{"compound": "InGaSb2", "space_group": "Cm", "method": "GGA-PBEsol", "electronic density of states near the Fermi level (within about 0.4 eV) [states/eV per atom]": 0.417}
{"compound": "ordered Al0.5Ga0.5As", "space_group": "Cm", "system": "neutral As vacancy (site 4 of 4), pure-element reservoirs, 36-atom supercell", "method": "r²SCAN", "remark": "doubtful: it includes the strain energy of another functional's geometry", "formation energy E_f [eV]": 4.0}
{"compound": "α-SnO", "space_group": "P4/nmm", "system": "at a (001) biaxial strain of +1.2%", "method": "PBE+D3(BJ)", "electronic density of states near the Fermi level (within about 0.4 eV) [states/eV per atom]": 0.034}
{"compound": "YScInN3", "space_group": "Imm2", "method": "PET-OMAD-S (machine-learned potential)", "volume [Å³ per atom]": 13}